Crystal	Symmetry	Method	Result
GdO(NO2)	Aem2	r2SCAN+rVV10	largest local moment 6.86 μ_B; μ$_{0M}$ 0.00 T; energy of the lowest non-ferromagnetic order relative to the ferromagnetic state -4 meV per magnetic atom
Ga$_2$InIr$_3$(11$\bar{2}$0) slab	P$\bar{3}$m1, trigonal	r²SCAN	work function Φ 4.95 eV